r2SCAN+rVV10 predicts that SnPbSeTe [Pmc2_1] has a lowest optical phonon at the zone centre (negative if imaginary) of 17.69 cm⁻¹.

r²SCAN predicts that Ta5Rh [P4/mmm] (+1% biaxial strain parallel to (001)) has a lowest optical phonon at the zone centre (negative if imaginary) of 69.62 cm⁻¹.

r²SCAN gives K2MgH3F [Immm] ((001) plane strained biaxially by +2%, remaining dimensions unchanged) a lowest optical phonon at the zone centre (negative if imaginary) of 106.9 cm⁻¹, a mean electronic relative permittivity of 2.596 and a long-wavelength refractive index (mean over directions) of 1.611.

r²SCAN predicts that TiTaMnNi [F-43m] ((001) plane strained biaxially by +1%, remaining dimensions unchanged) has a lowest optical phonon at the zone centre (negative if imaginary) of 167.1 cm⁻¹.

MACE-MPA-0 (machine-learned potential) predicts that TaAuCu [P-6m2] has a lowest optical phonon at the zone centre (negative if imaginary) of 67.45 cm⁻¹.

PBEsol gives GaAl7N8 [Cmmm] a lowest optical phonon at the zone centre (negative if imaginary) of 176.1 cm⁻¹, a mean lattice thermal conductivity at 300 K of 31.92 W/(m K) and a mean lattice thermal conductivity at 300 K with a single isotope of each element of 32.06 W/(m K).

PBEsol predicts that WTaNbMo3 [Cmm2] has a lowest optical phonon at the zone centre (negative if imaginary) of 62.88 cm⁻¹, an electron-phonon coupling constant λ of 0.271 and an electrons' mean free path at 300 K of 16.10 nm.

PET-OMAD-S (machine-learned potential) predicts that Ca2Cu2BiAs [P-6m2] has a lowest optical phonon at the zone centre (negative if imaginary) of -32.83 cm⁻¹.